With r²SCAN, we obtain for BaRh2B2 in I4/mmm, tetragonal a phonon-limited resistivity at 300 K along the best direction in r2SCAN, with any correction for spin-orbit coupling of 20.13 μΩ cm. Calculations on GdBiO3 in R-3, rhombohedral with Boltzmann equation in r²SCAN yield a share of the lattice thermal conductivity that is tunnelling between modes at 300 K by the Boltzmann equation in r2SCAN of 14.71 % and a mean width of the phonons, as a share of their frequency, in r2SCAN at 300 K of 4.5 %. Calculations on ZnBe2Te3 in Imm2 with r²SCAN yield a net moment of 0.00 μB/atom. With r²SCAN, we obtain for Fe5B6 (111) in Cmmm, orthorhombic a surface energy of 1.88 J/m2. With r²SCAN+rVV10, we obtain for ordered Cs0.5Rb0.5O3 in I4/mcm, tetragonal a calculated band gap of 1.52 eV. Calculations on antifluorite dimagnesium germanide with Boltzmann equation in r²SCAN yield a share of the lattice thermal conductivity that is tunnelling between modes at 300 K by the Boltzmann equation in r2SCAN of 2.10 %, a ratio of the best direction's lattice thermal conductivity to the worst's at 300 K by the Boltzmann equation in r2SCAN of 1.00, a lattice thermal conductivity in its worst direction at 300 K by the Boltzmann equation in r2SCAN of 10.14 W/(m K), a mean width of the phonons, as a share of their frequency, in r2SCAN at 300 K of 1.1 % and a mean lattice thermal conductivity in r2SCAN at 300 K of 10.14 W/(m K). Measurements on it find a thermal conductivity of 0.1 W/(cm K), or 10 W/(m K) (298 K, modulated Angström method). With r²SCAN, from the optical spectrum, we obtain for RhPdSn in Pnma a plasma energy of the free electrons of 4.15 eV. Calculations on MgSn2Sb2 in Cmc21, orthorhombic with Ziman's formula (on r²SCAN's electron-phonon coupling, with PBEsol's spin-orbit correction) yield a rise of the phonon-limited resistivity with temperature at 300 K in r2SCAN, with any correction for spin-orbit coupling of 0.339 % per K. With r²SCAN, of the electrons alone, at long wavelengths, we obtain for InSe2 in C2/m, monoclinic a birefringence of 0.223 and a refractive index of 3.041. Calculations on Ra8Bi10O27 in R-3, rhombohedral with Meep, on r²SCAN yield a wire-grid extinction ratio at 248 nm of 16.3 dB and a wire-grid transmittance at 248 nm of 51 %. With HSE, we obtain for AgCd2AlS4 in I-42m, tetragonal a complexity factor of the electrons in HSE06 of 1, an electron mass in HSE06, in the lightest direction of 0.22 mₑ, an electron mass in HSE06, in the heaviest direction of 0.22 mₑ, a least vertical distance from the electrons' band to the next, near its edge, in HSE06 of 1.67 eV, an assured complexity factor of the electrons in HSE06 of 1 and an assured density-of-states mass of the electrons in HSE06 of 0.21 mₑ. Calculations on PdCrSbO6 in P42nm with r²SCAN+U yield a density of 6.47 g/cm³ and an energy above competing phases of 7 meV/atom. Calculations on the (001) face of ThGe2 (thorium digermanide) in Cmcm, orthorhombic with r²SCAN yield a work function of 3.71 eV. Calculations on the (-122) surface of Bi3TaO7 in P-1 with r²SCAN+rVV10 (remark: perhaps lowered by a distortion) yield a surface energy of 0.71 J/m2. Calculations on Cu2CdSiS4 in Pmn21, orthorhombic with derived from AMSET without the carriers' screening of phonons (r²SCAN's bands fitted to HSE06's, with spin-orbit coupling), and from the phonons' Boltzmann equation (r²SCAN) yield a peak figure of merit with holes at 600 K for the lattice scaled from 300 K of 0.259. With r²SCAN, we obtain for In8BiAs7 in F-43m, cubic a density of 5.78 g/cm³, an energy above competing phases of 26 meV/atom, a cohesive energy of 2.92 eV/atom and a states at Fermi level of 0.00 per eV per atom.